Computed values

| Formula | System | Theory | Remark | Result |
|---|---|---|---|---|
| amorphous InGaZnO4 | Zn atom (bonded to 4 O; 3.71 Å from the defect) at interstitial H (charge -1; as a hydroxyl; nearest metals Ga at 2.2 Å, Zn at 2.3 Å, Ga at 2.7 Å, Ga at 2.7 Å and In at 3.0 Å) | LAK on r2SCAN geometries | such values missed their lab check; a learned potential made the glass; metals trap two of the electrons, and in HSE06 such forms are almost never as stable as charge +1 | ⁶⁷Zn quadrupole coupling constant (C_Q) -25.8 MHz |
| amorphous In-Ga-Zn-O (In:Ga:Zn = 5:1:3) | Zn atom (bonded to 5 O; to 6 O without the defect; 3.60 Å from the defect) at an O vacancy (charge +2; the missing O was bonded to 4 In; nearest metals In at 2.2 Å, In at 2.4 Å, In at 2.4 Å, In at 2.4 Å and Zn at 3.6 Å) | LAK on r2SCAN geometries | such values missed their lab check; a learned potential made the glass | ⁶⁷Zn quadrupole coupling constant (C_Q) 7.7 MHz |
| amorphous indium-zinc oxide (1:2 In:Zn) | Zn atom (bonded to 4 O; 2.53 Å from the defect) at interstitial H (charge -1; as H on metal; nearest metals Zn at 1.5 Å, In at 2.2 Å, Zn at 2.5 Å, In at 2.6 Å and Zn at 2.8 Å) | DFT-r2SCAN | such values missed their lab check; a learned potential made the glass; usually not the lowest form at this charge; includes a lasting rearrangement of the glass | ⁶⁷Zn quadrupole coupling constant (C_Q) 15.3 MHz; quadrupolar asymmetry 0.82 |
| amorphous In-Ga-Zn oxide (In:Ga:Zn = 1:1:4) | Zn atom (bonded to 3 O and 1 H; to 4 O without the defect; 1.71 Å from the defect) at an O vacancy holding two H (charge 0; as two H on metals; the missing O was bonded to 1 In and 3 Zn; nearest metals Zn at 1.9 Å, Zn at 2.1 Å, Zn at 2.3 Å, In at 2.6 Å and Zn at 3.1 Å) | LAK on r2SCAN geometries | such values missed their lab check; a learned potential made the glass | ⁶⁷Zn quadrupole coupling constant (C_Q) -11.2 MHz |
| amorphous In-Zn oxide (In:Zn = 1:3) | Zn atom (bonded to 4 O; 3.96 Å from the defect) at an O vacancy holding one H (charge -1; as H on metal; the missing O was bonded to 1 In and 3 Zn; nearest metals Zn at 1.5 Å, Zn at 1.8 Å, In at 2.0 Å, Zn at 2.5 Å and Zn at 3.1 Å) | DFT-r2SCAN | such values missed their lab check; a learned potential made the glass; it may ionize in a larger cell; metals trap two of the electrons, and in HSE06 such forms are almost never as stable as charge +1; the sign means little, as η is near 1 | ⁶⁷Zn quadrupole coupling constant (C_Q) 12.3 MHz; quadrupolar asymmetry 0.97 |
| amorphous In-Ga-Zn oxide (In:Ga:Zn = 1:3:2) | Zn atom (bonded to 4 O; 3.25 Å from the defect) at interstitial H (charge -1; as a hydroxyl; nearest metals Ga at 2.3 Å, Zn at 2.6 Å, Ga at 2.7 Å, Zn at 2.9 Å and Zn at 3.3 Å) | DFT-r2SCAN | such values missed their lab check; a learned potential made the glass; metals trap two of the electrons, and in HSE06 such forms are almost never as stable as charge +1 | ⁶⁷Zn quadrupole coupling constant (C_Q) 40.2 MHz; quadrupolar asymmetry 0.43 |
| amorphous gallium-zinc oxide (1:2 Ga:Zn) | Zn atom (bonded to 4 O; 3.76 Å from the defect) at an O vacancy holding one H (charge +1; as H on metal; the missing O was bonded to 2 Ga and 1 Zn; nearest metals Ga at 1.8 Å, Zn at 1.9 Å, Zn at 2.5 Å, Ga at 3.2 Å and Zn at 3.6 Å) | DFT-r2SCAN | such values missed their lab check; a learned potential made the glass; includes a lasting rearrangement of the glass | ⁶⁷Zn quadrupole coupling constant (C_Q) 33.7 MHz; quadrupolar asymmetry 0.11 |
| amorphous In-Ga-Zn oxide (In:Ga:Zn = 2:1:2) | Zn atom (bonded to 4 O; 3.59 Å from the defect) at interstitial H (charge -1; as H on metal; nearest metals Zn at 1.7 Å, In at 1.8 Å, In at 2.4 Å, In at 3.1 Å and Zn at 3.6 Å) | HSE06 on r2SCAN geometries | such values missed their lab check; a learned potential made the glass; usually not the lowest form at this charge | ⁶⁷Zn quadrupole coupling constant (C_Q) -24.8 MHz |
| amorphous In-Ga-Zn-O (In:Ga:Zn = 4:2:3) | Zn atom (bonded to 4 O; 2.58 Å from the defect) at interstitial H (charge -1; as a hydroxyl; nearest metals Ga at 2.2 Å, Zn at 2.2 Å, Ga at 2.5 Å, Zn at 2.6 Å and In at 3.1 Å) | LAK on r2SCAN geometries | such values missed their lab check; a learned potential made the glass; metals trap two of the electrons, and in HSE06 such forms are almost never as stable as charge +1; includes a lasting rearrangement of the glass | ⁶⁷Zn quadrupole coupling constant (C_Q) 47.4 MHz |
| amorphous In-Zn oxide (In:Zn = 1:1) | Zn atom (bonded to 4 O at 1.86 to 2.05 Å), defect-free, quenched sample 1 | DFT-r2SCAN | such values missed their lab check; a learned potential made the glass | ⁶⁷Zn quadrupole coupling constant (C_Q) -18.3 MHz; quadrupolar asymmetry 0.84 |
| amorphous In-Ga-Zn-O (In:Ga:Zn = 2:2:1) | Zn atom (bonded to 4 O at 1.90 to 2.01 Å), quenched sample no. 2, free of defects | HSE06 on r2SCAN geometries | such values missed their lab check; a learned potential made the glass | ⁶⁷Zn quadrupole coupling constant (C_Q) 25.9 MHz |
| amorphous In-Ga-Zn-O (In:Ga:Zn = 3:1:2) | Zn atom (bonded to 4 O; 3.86 Å from the defect) at an O vacancy (charge +2; the missing O was bonded to 1 In, 1 Ga and 2 Zn; nearest metals Ga at 1.9 Å, In at 2.4 Å, Zn at 2.4 Å, Zn at 2.9 Å and Zn at 3.0 Å) | DFT-r2SCAN | such values missed their lab check; a learned potential made the glass; includes a lasting rearrangement of the glass; the sign means little, as η is near 1 | ⁶⁷Zn quadrupole coupling constant (C_Q) -21.3 MHz; quadrupolar asymmetry 0.93 |
| amorphous Ga-Zn oxide (Ga:Zn = 1:5) | Zn atom (bonded to 3 O; to 4 O without the defect; 2.76 Å from the defect) at an O vacancy holding two H (charge +2; as one H on metal and a hydroxyl; the missing O was bonded to 4 Zn; nearest metals Zn at 2.1 Å, Zn at 2.2 Å, Zn at 2.3 Å, Zn at 2.8 Å and Zn at 3.7 Å) | DFT-r2SCAN | such values missed their lab check; a learned potential made the glass | ⁶⁷Zn quadrupole coupling constant (C_Q) 57.2 MHz; quadrupolar asymmetry 0.14 |
| amorphous In-Ga-Zn-O (In:Ga:Zn = 1:3:6) | Zn atom (bonded to 5 O; 3.28 Å from the defect) at an O vacancy holding one H (charge -1; as H on metal; the missing O was bonded to 1 Ga and 3 Zn; nearest metals Ga at 1.8 Å, Zn at 1.9 Å, Zn at 2.2 Å, Zn at 2.6 Å and Zn at 3.3 Å) | DFT-r2SCAN | such values missed their lab check; a learned potential made the glass; metals trap two of the electrons, and in HSE06 such forms are almost never as stable as charge +1 | ⁶⁷Zn quadrupole coupling constant (C_Q) 15.3 MHz; quadrupolar asymmetry 0.53 |
| amorphous gallium-zinc oxide (5:1 Ga:Zn) | Zn atom (bonded to 4 O; to 5 O without the defect; 2.74 Å from the defect) at an O vacancy holding one H (charge -1; as H on metal; the missing O was bonded to 3 Ga; nearest metals Ga at 1.3 Å, Ga at 2.0 Å, Ga at 2.4 Å, Ga at 3.0 Å and Ga at 3.5 Å) | LAK on r2SCAN geometries | such values missed their lab check; a learned potential made the glass; metals trap two of the electrons, and in HSE06 such forms are almost never as stable as charge +1 | ⁶⁷Zn quadrupole coupling constant (C_Q) -25.0 MHz |